DFT results

Compound  Space group  Case  Functional  Remark  Substitution energy [eV]
ZnTe  -  substitutional arsenic impurity at the tellurium site, 1/16 substitution  PET-MAD-S 1.6 (machine-learned potential)  -  1.0
HfZrTi2O8  Pmm2, No. 25  substitutional phosphorus impurity at the oxygen site (site 4 of 8), 1/16 substitution  SevenNet-l3i5 (machine-learned potential)  -  7.1
ordered GeS0.5Se1.5  P3m1, No. 156  substitutional phosphorus impurity at the selenium site (site 1 of 3), 1/12 substitution  PBE+D3(BJ)  -  1.2
W2C  Pbcn  B substituting for C, 1 in 8  MACE-MPA-0 (machine-learned potential)  -  -0.1
SnGe  F-43m  B substituting for Sn, 1 in 16  LDA  doubtful: it includes the strain energy of another functional's geometry  1.2
rhombohedral Sb  R-3m  Sn substituting for Sb, 1 in 32  r²SCAN  -  0.0
ordered Ta0.5Nb0.5C  P4/mmm, No. 123  substitutional chromium impurity at the niobium site, 1/8 substitution  vdW-DF-cx  doubtful: it includes the strain energy of another functional's geometry  1.9
YAl2Ge2  P-3m1, No. 164  substitutional silicon impurity at the germanium site, 1/12 substitution  PBEsol  doubtful: it includes the strain energy of another functional's geometry  0.1